Calculated properties

formula  space group  case  method  distance between Mo and its nearest neighbor O in the -1 charge state [Å]  off-center displacement of Mo (charge state -1) [Å]  distance between Mo and its nearest neighbor O in the -2 charge state [Å]  off-center displacement of Mo (charge state -2) [Å]  distance between Mo and its nearest neighbor O in the -4 charge state [Å]  off-center displacement of Mo (charge state -4) [Å]
TiZrPb2O6  R3m  molybdenum dopant on a lead site, on the 3a site with 9 O neighbours at a mean 2.77 Å  HSE06  2.11  1.43  2.11  1.39  2.14  1.41